amorphous phase of In-Ga-Zn-O with 2:1:2 cation stoichiometry, O atom (bonded to 2 Ga and 1 Zn; 2.15 Å from the defect) at an O vacancy holding two H (charge +2; as one H on metal and a hydroxyl; the missing O was bonded to 3 In and 1 Zn; nearest metals Zn at 1.9 Å, In at 2.1 Å, In at 2.2 Å, Ga at 3.7 Å and In at 3.8 Å) / DFT (r2SCAN) (remark: such values missed their lab check; a learned potential made the glass) / electric quadrupole coupling constant C_Q of the O-17 nucleus 3.65 MHz / quadrupole asymmetry parameter η 0.55
Zn-Hf co-doped wurtzite AlN with 8.33% Zn and 8.33% Hf on the cation sites, (0001) film, in-plane biaxial strain 0%, a single quasi-random Al₄₀Zn₄Hf₄N₄₈ configuration, best (lowest) unconstrained path found for reversing P in 48 f.u. / r2SCAN+rVV10 / V/N_cation at the transition state 21.89 Å3 / c/a at the transition state 1.600 / calculated energy gap (at the transition state) 2.81 eV
hexagonal La₂O₃, Hf_La–v_O complex, charge -3, spin 1, on the O site with 4 La at a mean 2.39 Å, about Cs symmetry, nucleus: La with 6 O at 2.38 to 3.01 Å, with the most spin / r2SCAN on HSE06 geometries (remark: hardly checked against measurements for such a metal; the ground state is unsure; the orbital term is left out, and may be large; the isotropic part lacks core polarization) / isotropic hyperfine constant a_iso of ¹³⁹La 79.0 MHz / anisotropic ¹³⁹La hyperfine coupling constant b (A∥ = a + 2b) -5.43 MHz
a shorted capacitor of tetragonal (P4mm) PbZr0.5Ti0.5O3 (001) between Au(001) electrodes, 17 cation planes thick, ending in (Zr,Ti)O2, ordered alloy, fcc Au strained to fit the film, abrupt single-domain model, at the interface that the polarization points away from / r2SCAN+rVV10 (remark: not checked against measurements) / interfacial Ti–Au contact density (Ti in the film, Au in the electrode) 12.6 per nm² / smallest interatomic separation between film-side Ti and electrode-side Au 3.28 Å / average Ti(film)–Au(electrode) contact distance 3.28 Å
monoclinic ZrO₂ in No. 14, Ca_Zr–Ta_Zr complex, charge 0, spin 1/2, about C1 symmetry, nucleus: Zr with 7 O at 2.07 to 2.22 Å, 2.22 Å from the atom with the most spin / PBEsol on HSE06 geometries (remark: this charge is never the stable one; the isotropic part is numerically unsure by about 3 MHz; the isotropic part lacks core polarization) / isotropic ⁹¹Zr HFCC 7.63 MHz
ZrSiO₄ in No. 141, Y_Zr center, charge +1, spin 1, about C1 symmetry, nucleus: Y with 8 O at 2.20 to 2.61 Å, part of the defect, 2.61 Å from the atom with the most spin / r2SCAN on HSE06 geometries / atomic spin population (Voronoi partitioning) 0.002 electrons
near-interface C dangling bond backed by three Si, Al₂O₃ on 4H-SiC(0001), 0.9 Å into the 4H-SiC from interface 2, the C face, (000-1), of 4H-SiC against Al2O3, total charge +1, reaction: C-H → bare C + H in a nearby bond / DFT (r2SCAN) (remark: one path at one site in one model; the bonds that change differ from those named; the same calculation in HSE06 missed its lab check) / barrier height for the reverse reaction 2.43 eV
AlN(10-10) with one NH₂ on each surface Al atom and one H on each surface N atom, N atom (in H7N3Ta; bonded to 2 H and Ta; one of 2 alike) of the adsorbed product of the step N-H* + N-Ta(NH2)4* → (N)2Ta(NH2)3* + NH3 (earlier: TaCl5 binds at N-H and loses Cl as HCl, then NH3 replaces the grafted group's Cl with NH2, releasing HCl (four times)), adsorbed at a surface density of 1.08 × 10¹⁴ per cm² / PBEsol ΔSCF on r2SCAN+rVV10 geometries (remark: its lab check passed, but had no case like this; one NH2 had gained or lost an atom beforehand, which the equation doesn't show; the product may have lower forms) / BE(N 1s) relative to E_vac of the surface prior to adsorption (single-line experimental calibration) 402.34 eV / N 1s core-level shift with respect to the substrate line 1.40 eV